AlSc₂₂GdTe₁₂S₂₄ (Pmm2) was studied in r²SCAN+rVV10, where its ΔHf equals -1.89 eV/atom.
Within r2SCAN, GaDy₃O₆ (Cmc2₁) is found to have a ΔHf of -3.49 eV/atom.